First-principles data

Calculations on SmFe2C2 (I4/mmm) with DFT-HSE06 yield a density of states within about 0.2 eV of the Fermi level of 0.315 states/eV per atom, a spin polarisation near the Fermi level of 35.94 % and a largest spin moment on one atom of 5.263 μB.

With HSE12s, we obtain for Ru (Fm-3m) a density of states within about 0.2 eV of the Fermi level of 0.809 states/eV per atom and a mean Fermi velocity of 9.968 10⁵ m/s.

With DFT-PBEsol, we obtain for Fe2Co3Ni2 (R3m) a density of states within about 0.2 eV of the Fermi level of 1.222 states/eV per atom, a spin polarisation near the Fermi level of -57.33 % and a largest spin moment on one atom of 2.422 μB.

With OFR2, we obtain for Ag2CuSn (Fm-3m) (at 4 GPa) a density of states within about 0.2 eV of the Fermi level of 0.223 states/eV per atom and a mean Fermi velocity of 11.69 10⁵ m/s.

With WC, we obtain for ZrScB4 (P6/mmm) a density of states within about 0.2 eV of the Fermi level of 0.246 states/eV per atom.

With DFT-r2SCAN, we obtain for Ag2Li2MoO4 (C2/m) a density of states within about 0.2 eV of the Fermi level of 0.116 states/eV per atom.

With HSEsol, we obtain for Mo2W3Ni (Amm2) (at a pressure of 8 GPa) a density of states within about 0.2 eV of the Fermi level of 0.689 states/eV per atom.

With optB88-vdW, we obtain for Sr2CdGeN (P2_1/m) a density of states within about 0.2 eV of the Fermi level of 0.464 states/eV per atom.

Calculations on Zr4FePdP2 (Pm) with DFT-r2SCAN yield a density of states within about 0.2 eV of the Fermi level of 0.801 states/eV per atom.

Calculations on Mg2Pt2ZnIn (P-4m2) (at a pressure of 8 GPa) with rMGGAC yield a density of states within about 0.2 eV of the Fermi level of 0.410 states/eV per atom.

Calculations on MgLa4Ag2Zn (R-3m) (+0.5% uniaxial strain along [0001]) with LDA+SOC yield a density of states within about 0.2 eV of the Fermi level of 1.180 states/eV per atom.

Calculations on V5Pt3 (P-4m2) with DFT-r2SCAN yield a density of states within about 0.2 eV of the Fermi level of 1.368 states/eV per atom.

With r2SCAN+rVV10, we obtain for Sr4Hg5La (P4/mmm) a density of states within about 0.2 eV of the Fermi level of 0.660 states/eV per atom.

With AM05, we obtain for SrPd2Si2 (P4/nmm) a density of states within about 0.2 eV of the Fermi level of 0.457 states/eV per atom.

Calculations on Cd2BiCl (R3m) with TPSS yield a density of states within about 0.2 eV of the Fermi level of 0.187 states/eV per atom and a mean Fermi velocity of 3.658 10⁵ m/s.

Calculations on PdNi3Ge2 (P4mm) with mBEEF yield a density of states within about 0.2 eV of the Fermi level of 0.192 states/eV per atom.

With SCAN, we obtain for IrCoAl2 (P4/mmm) (+3% biaxial (001) strain at constant perpendicular cell length) a density of states within about 0.2 eV of the Fermi level of 0.236 states/eV per atom, a mean Fermi velocity of 6.015 10⁵ m/s, a spin polarisation near the Fermi level of 20.37 % and a largest spin moment on one atom of 0.698 μB.

Calculations on Ta4C3P (R-3m) (in the unit cell of Zr4C3P) with TM yield a density of states within about 0.2 eV of the Fermi level of 0.439 states/eV per atom.

With optB86b-vdW, we obtain for Zr5Zn2C3 (R-3m) a density of states within about 0.2 eV of the Fermi level of 0.627 states/eV per atom.

With r2SCAN+D3(BJ), we obtain for CuCN2 (copper carbodiimide) (R-3m) (under uniaxial strain of -4.5% in the [0001] direction) a density of states within about 0.2 eV of the Fermi level of 0.454 states/eV per atom and a mean Fermi velocity of 4.146 10⁵ m/s.

With HSEsol, we obtain for C40 tantalum disilicide (under uniaxial strain of +2% in the [11-20] direction) a density of states within about 0.2 eV of the Fermi level of 0.255 states/eV per atom.

Calculations on CoAu5In2 (Pmm2) with DFT-r2SCAN yield a density of states within about 0.2 eV of the Fermi level of 0.565 states/eV per atom, a spin polarisation near the Fermi level of -44.73 % and a largest spin moment on one atom of 1.935 μB.

With LAK, we obtain for Sc3RuIr2Al3 (P-62m) (remark: doubtful) a density of states within about 0.2 eV of the Fermi level of 0.719 states/eV per atom.

Calculations on Co3Pt5 (P4/mmm) with DFT-r2SCAN yield a density of states within about 0.2 eV of the Fermi level of 0.736 states/eV per atom, a spin polarisation near the Fermi level of -54.74 % and a largest spin moment on one atom of 2.223 μB.